First-principles data

## ZrSiC2 (R3m)
SevenNet-0 (machine-learned potential) results
remark: without LO-TO splitting
highest phonon wavenumber at q = 0 (without LO–TO splitting): 761 1/cm

## AuPt5 (P4/mmm), at 15 GPa
EAM (force field) results
remark: without LO-TO splitting
highest phonon wavenumber at q = 0 (without LO–TO splitting): 176 1/cm

## MgZnPb2Br8 (C2/m), -1.5% uniaxial strain along [010]
rVV10 results
remark: without LO-TO splitting
highest phonon wavenumber at q = 0 (without LO–TO splitting): 215 1/cm

## SnHgSe (Cmme), +2% biaxial strain in the (001) plane
r²SCAN+rVV10 results
remark: without LO-TO splitting
highest phonon wavenumber at q = 0 (without LO–TO splitting): 154 1/cm

## Y2ZrIn2 (Immm)
SevenNet-l3i5 (machine-learned potential) results
remark: doubtful: it relaxed to a cell whose proportions differ from the given one's by over 8%; without LO-TO splitting
highest phonon wavenumber at q = 0 (without LO–TO splitting): 167 1/cm

## tetragonal YC2
HISS results
remark: without LO-TO splitting
highest phonon wavenumber at q = 0 (without LO–TO splitting): 1779 1/cm

## Ga2Al2P3Sb (C2), on the lattice of Ga2Al2As3Sb
PET-OMAD-S (machine-learned potential) results
remark: without LO-TO splitting
highest phonon wavenumber at q = 0 (without LO–TO splitting): 372 1/cm

## HfAl2MgO6 (R3)
MACE-MPA-0 (machine-learned potential) results
remark: without LO-TO splitting
highest phonon wavenumber at q = 0 (without LO–TO splitting): 691 1/cm

## BAl4As4Sb (I-4m2), +4.5% shear strain between [100] and [001]
HSE06 results
remark: without LO-TO splitting
highest phonon wavenumber at q = 0 (without LO–TO splitting): 579 1/cm

## PdPt5 (Cmmm)
HSE06 results
remark: without LO-TO splitting
highest phonon wavenumber at q = 0 (without LO–TO splitting): 205 1/cm

## Al5Ge (Cmmm)
SG4 results
remark: without LO-TO splitting
highest phonon wavenumber at q = 0 (without LO–TO splitting): 314 1/cm

## H2SO4 (C2/c), at 6 GPa
HSE06+D3(BJ) results
remark: without LO-TO splitting
highest phonon wavenumber at q = 0 (without LO–TO splitting): 3032 1/cm

## GaHf2O (R3m)
HSE06 results
remark: without LO-TO splitting
highest phonon wavenumber at q = 0 (without LO–TO splitting): 445 1/cm

## Zn2Ag2Y (I4/mmm), -1.2% biaxial strain in the (110) plane
PET-OMat-S (machine-learned potential) results
remark: without LO-TO splitting
highest phonon wavenumber at q = 0 (without LO–TO splitting): 234 1/cm

## InTaMg2 (P4/mmm)
PET-OMat-S (machine-learned potential) results
remark: without LO-TO splitting
highest phonon wavenumber at q = 0 (without LO–TO splitting): 289 1/cm

## HfPdIn2 (P4/mmm)
rev-vdW-DF2 results
remark: without LO-TO splitting
highest phonon wavenumber at q = 0 (without LO–TO splitting): 162 1/cm

## Zn2MgBa (Amm2)
PBEsol results
remark: without LO-TO splitting
highest phonon wavenumber at q = 0 (without LO–TO splitting): 203 1/cm

## ordered In1.5Ga1.5AsBi2 (Pmm2)
r2SCAN results
remark: without LO-TO splitting
highest phonon wavenumber at q = 0 (without LO–TO splitting): 212 1/cm

## AgWZr (P4/nmm)
PET-OMAD-S (machine-learned potential) results
remark: without LO-TO splitting
highest phonon wavenumber at q = 0 (without LO–TO splitting): 211 1/cm

## Zn3HgCd2S6 (P3m1)
Stillinger-Weber (force field) results
remark: without LO-TO splitting
highest phonon wavenumber at q = 0 (without LO–TO splitting): 450 1/cm

## CuCo2Nb3 (P-3m1), +2% uniaxial strain along [11-20], other dimensions held
r2SCAN results
remark: without LO-TO splitting
highest phonon wavenumber at q = 0 (without LO–TO splitting): 252 1/cm

## Pt2ZrSSe5 (P3m1), +0.75% uniaxial strain along [0001]
rVV10 results
remark: without LO-TO splitting
highest phonon wavenumber at q = 0 (without LO–TO splitting): 292 1/cm

## ω-Ti, +1.5% uniaxial strain along [0001], other dimensions held
GFN1-xTB (tight binding) results
remark: without LO-TO splitting
highest phonon wavenumber at q = 0 (without LO–TO splitting): 279 1/cm

## ordered ZnSe0.2Te0.8 (Imm2)
PET-OMat-S (machine-learned potential) results
remark: without LO-TO splitting
highest phonon wavenumber at q = 0 (without LO–TO splitting): 200 1/cm

## GeS2 (P3_121)
PBEsol results
remark: without LO-TO splitting
highest phonon wavenumber at q = 0 (without LO–TO splitting): 394 1/cm

## Sn3Ge3C4 (R3m)
PBEsol results
remark: without LO-TO splitting
highest phonon wavenumber at q = 0 (without LO–TO splitting): 864 1/cm

## alpha-VBiPbO5
r2SCAN results
remark: without LO-TO splitting
highest phonon wavenumber at q = 0 (without LO–TO splitting): 868 1/cm

## SnAlAgSc (Pmmm)
PBEsol results
remark: without LO-TO splitting
highest phonon wavenumber at q = 0 (without LO–TO splitting): 268 1/cm

## SnPb2Se2Te (P-3m1), +4.5% biaxial strain in the (10-10) plane, other dimensions held
PBEsol results
remark: without LO-TO splitting
highest phonon wavenumber at q = 0 (without LO–TO splitting): 127 1/cm

## ordered Sn0.375Si0.125Ge0.5 (Cm), at 1 GPa
r2SCAN results
remark: without LO-TO splitting
highest phonon wavenumber at q = 0 (without LO–TO splitting): 350 1/cm

## BaPdPbSi2 (I4mm), on the lattice of BaPdGeSi2
SevenNet-l3i5 (machine-learned potential) results
remark: without LO-TO splitting
highest phonon wavenumber at q = 0 (without LO–TO splitting): 333 1/cm

## ordered AlSI0.5Br0.5 (Cm), +3.6% shear strain between [010] and [100]
r²SCAN+D3(BJ) results
remark: without LO-TO splitting
highest phonon wavenumber at q = 0 (without LO–TO splitting): 493 1/cm